a-InGaZnO4 obtained at a quenching rate of 270 K ps⁻¹, In atom (bonded to 5 O at 2.06 to 2.24 Å), defect-free quenched configuration #8; r2SCAN with semicore states (remark: such values missed their lab check, which had only other elements; a learned potential made the glass; the sign means little, as η is near 1); QCC C_Q for In-115 98 MHz